[rev-vdW-DF2 on r2SCAN+rVV10 geometries] hydrogenated amorphous silicon carbonitride (SiCN:H) with 21% H (modelled as Si46N32C26H28), one NO molecule, at one cell's lowest site, centred 2.16 Å from the nearest atom of the undisturbed glass, closest contact O to H 2.21 Å (remark: not checked against measurements; the glass is a bond-switching model; the search can miss sites where the gas takes an electron or reacts; for the intact gas, which may also react with the glass): solution energy E_sol (gas-phase reference, negative = bound) = -0.08 eV
[HSE06 on r2SCAN geometries] amorphous InGaZnO4 (cooled at 3 K/ps), O atom (bonded to 1 In and 2 Ga; 3.58 Å from the defect) at an O vacancy (charge +2; the missing O was bonded to 2 Ga and 2 Zn; nearest metals Ga at 2.1 Å, Zn at 2.2 Å, Zn at 2.3 Å, Ga at 2.3 Å and In at 3.4 Å) (remark: such values missed their lab check; a learned potential made the glass): oxygen-17 quadrupolar coupling C_Q = 5.47 MHz
[rev-vdW-DF2] trimethylchlorosilane (TMCS) adsorbed on clean Cu(100), adsorbed without dissociation, 0.99/nm² (remark: the same calculation in r2SCAN+rVV10 missed its lab check): energy of adsorption, negative when adsorption is favorable = -0.49 eV
[LAK on r2SCAN geometries] amorphous In-Ga-O with In:Ga = 3:1, In atom (bonded to 5 O; 3.16 Å from the defect) at an O vacancy holding two H (charge +2; as one H on metal and a hydroxyl; the missing O was bonded to 3 In; nearest metals In at 1.8 Å, In at 2.2 Å, In at 2.3 Å, In at 3.7 Å and In at 3.7 Å) (remark: such values missed their lab check, which had only other elements; a learned potential made the glass): ¹¹⁵In nuclear quadrupole coupling constant (C_Q) = -414 MHz
[rev-vdW-DF2] α-cristobalite SiO2(101) with 4.9 single silanols per nm², ordered monolayer of the silanetriol C11H26O4Si (O-H* + R-Si(OH)3 → O-Si(OH)2R* + H2O, R = 11-hydroxyundecyl), 2.45 molecules per nm², 1 per cell (remark: the silanes aren't cross-linked): number of gauche defects in the tails = 0 per cell, average number of molecule–surface bonds = 1 per molecule, adsorbate–surface Si–O bond length = 1.66 Å
[binary-encounter-Bethe (BEB) theory on Hartree-Fock orbitals with an ωB97M-V threshold] gaseous Zr(NEtMe)4, name: tetrakis(ethylmethylamido)zirconium (TEMAZ) (remark: not checked against measurements; Hartree-Fock's electronic state may differ from DFT's): maximum total ionisation cross section by electron impact = 46.1 Å², electron energy at the ionization cross section maximum = 76 eV
[harmonic transition-state theory on rev-vdW-DF2] reaction Mo(PhEt)2* → Mo(cyclo[C(CHCH3)CHCHCHCHCH])(PhEt)* + H* on Mo(110) precovered with 4.6 O per nm², 1.75 nm² cell, PhEt: ethylbenzene (remark: this method missed its lab check on clean surfaces' barriers; any barrier to entering the layer is left out; may be too fast, as any rise to the separated fragments isn't counted): log₁₀ of the reaction probability per gas-surface collision at 300 °C, without blocking by the layer = 0.0
[r2SCAN+rVV10] single Ni atom on suspended single-layer 1T-HfSe2 with one V_Se in the top face, as adsorbed, bottom-side approach: Bader charge of Ni = -0.33 e, μ_Ni (Hirshfeld) = 0.00 Bohr magnetons, N↑ − N↓ = 0 Bohr magnetons, minimum Ni–Se distance = 2.31 Å, minimum Ni–Hf distance = 2.60 Å
[dielectric-dependent range-separated hybrid r2SCAN] P on N's site in free-standing monolayer h-BN (remark: the electrons may not be bound; the conduction band edge is a weakly bound state; such values missed their lab check): transition level ε(0/−) measured down from the CBM = 0.44 eV
[r2SCAN] orthorhombic Ta3B4 (space group Immm), r2SCAN-optimized geometry with lattice parameters a < b < c: ρ₀λ product along a (constant mean free path approximation) = 8.86 ×10⁻¹⁶ Ω m², b-axis ρ₀λ figure of merit in the constant-mean-free-path approximation = 11.0 ×10⁻¹⁶ Ω m², (ρ₀λ)_c, constant mean free path = 12.7 ×10⁻¹⁶ Ω m², resistivity × mean free path (constant MFP, based on direction-averaged conductivity) = 10.6 ×10⁻¹⁶ Ω m²
[r2SCAN] the (11-25) twin boundary in WC-type TaN (remark: not checked against measurements): work of separation, W_sep = 3.92 J/m²
[ωB97M-V//ωB97X-D3(BJ)] the gas-phase dissociative ionization e⁻ + W(CO)3(PH3) → W(CO)3 + PH3⁺ + 2 e⁻ (remark: not checked against measurements): thermochemical threshold at 0 K = 11.36 eV
[rev-vdW-DF2] CCC adsorbate on RuAl(100), Al-terminated: net atoms-in-molecules (AIM) charge of the adsorbate = -2.69 e, adsorption-induced work function shift Δφ for a surface area of 1.07 nm² per adsorbate = 0.92 eV, highest adsorbate normal-mode frequency (harmonic approximation) = 1679 cm-1
[r2SCAN] interstitial O in a stack of monoclinic HfO2(001) between TiN(111) electrodes, 1.3 Å from the electrode's outer plane at interface 2, 6.3×10¹³ per cm² (remark: one site in one model; not checked against measurements): defect formation energy for electrons exchanged with the electrode Fermi level, with respect to O2 molecules = -5.69 eV
[r2SCAN+rVV10//rev-vdW-DF2] CH3CCH_ads on cobalt (0001) (remark: the same calculation in rev-vdW-DF2 missed its lab check): E_ad (negative = bound) = -2.99 eV, formation energy w.r.t. CH4(g) + H2(g) = 2.32 eV
[optB88-vdW//rev-vdW-DF2] MoOI4* → MoOI3* + I* on the Si-terminated Mo3Si(110) surface (remark: this method puts whole depositions too far uphill): ΔE_r (each adsorbed species calculated separately) = -1.08 eV
[r2SCAN-D4/SMD//B3LYP-D4] reaction of the OH⁻ anion with Si(GeH3)2F–GeH3 (model compound for SiGe) that cleaves the Si–Ge linkage in water, 3 additional explicit water molecules, 1 M etchant, associative mechanism (remark: this method missed its lab check; ωB97M-V's barriers for Ge and SiGe are far above those from measured etch rates): effective activation Gibbs energy at 25 °C (maximum rise above the lowest preceding minimum, reactants included) = 29.8 kJ mol⁻¹, decadic logarithm of the Eyring–Polanyi rate per bond in s⁻¹ at 25 °C with etchant at 1 mol dm⁻³ = 7.6
[r2SCAN-D4 on a saddle from the learned potential OrbMol-v2] oxidative addition reaction RhCl(PF3) + H2 → RhH2Cl(PF3) in the gas phase (remark: not checked against measurements; DFT didn't confirm this saddle): TS electronic energy relative to the isolated reactants (singlet surface, step 2 of 2) = -120.0 kJ mol⁻¹
[ωB97M-V/C-PCM//B3LYP-D4] the aqueous cleavage of the B-O bond of B(OH)2-OSi(OH)3 (a cluster model of borosilicate glass) by HO2⁻ (keeping its O-O bond), 3 further explicit waters, etchant at 1 mol/L, associative path (remark: this method missed its lab check; the change with temperature is unreliable): decadic logarithm of the Eyring–Polanyi rate per bond in s⁻¹ at 80 °C with etchant at 1 mol dm⁻³ = 5.8
[r2SCAN] Sb substitution for Si at the Σ11 (113)[1-10] symmetric tilt GB in fluorite NiSi2, substituted for the most compressed Si atom, one solute atom per 0.72 nm² of grain boundary (remark: not checked against measurements): segregation energy relative to a substitutional site in bulk NiSi2 (negative = favorable segregation) = -0.42 eV
[r2SCAN] tetragonal TaP (space group I41md), self-supporting film (orientation (001), thickness 1.71 nm), 12 atomic planes, asymmetric termination (top: Ta), 300 K, I ∥ in-plane <100> axis of higher conductance, from atomic-sphere weights (remark: magnetic here, unlike the bulk, perhaps spuriously; functionals differ widely on its moments): relative contribution of atomic layer 1 from the top (tantalum) to the ballistic conductance = 31.4 %, relative contribution of atomic layer 2 from the top (phosphorus) to the ballistic conductance = 1.3 %, relative contribution of atomic layer 3 from the top (tantalum) to the ballistic conductance = 14.8 %, relative contribution of atomic layer 4 from the top (phosphorus) to the ballistic conductance = 0.9 %, relative contribution of atomic layer 5 from the top (tantalum) to the ballistic conductance = 10.2 %, relative contribution of atomic layer 6 from the top (phosphorus) to the ballistic conductance = 1.0 %
[DD-PBE0] substitutional N on the O site in amorphous Ga-Zn-O (Ga:Zn = 2:1), at an O site with original bond lengths of 1.82 and 1.84 Å (Ga–O) and 1.95 Å (Zn–O), E_F at the CBM, relative to ½N2 and ½O2 (remark: a learned potential made the glass; not checked against measurements, and a related check on crystals missed; a single hole may be bound too weakly; one site in one model): energy of formation for charge state 0 = 4.62 eV
[r2SCAN+rVV10] tetragonal P42/nmc phase of HfO2 with La (12.5% of cation sites) and Ce (6.25% of cation sites), charge-balanced by vacancies on 3.12% of the O sublattice, zero stress, one Hf26La4Ce2O62 special quasirandom structure (SQS) (remark: the tetragonal cell is distorted, and is tetragonal only on average): average QTAIM atomic charge of La = 2.15 e, average QTAIM atomic charge of Hf = 2.72 e, average QTAIM atomic charge of Ce = 2.41 e, average QTAIM atomic charge of O = -1.36 e
[HSE06 on r2SCAN geometries] a-In–Ga–Zn–O with cation ratio In:Ga:Zn = 1:1:4, H on metal at an O vacancy holding two H (charge 0) (remark: such values missed their lab check, which had only other elements; a learned potential made the glass; some sites include a lasting rearrangement of the glass): unsigned quadrupolar coupling C_Q of the ²H nucleus, average of 8 sites = 0.062 MHz, smallest absolute ²H quadrupole coupling constant C_Q among 8 sites = 0.046 MHz, largest ²H NMR quadrupolar coupling magnitude C_Q in a set of 8 sites = 0.092 MHz, 1σ width of the distribution of ²H quadrupolar coupling (C_Q) magnitudes over 8 sites = 0.015 MHz